Calculated properties

compound  functional  energy of reaction with the CF radical [eV]
H3Si-OSiF3 molecule  CCSD(T) (PySCF, basis: def2-TZVPD)  -1.039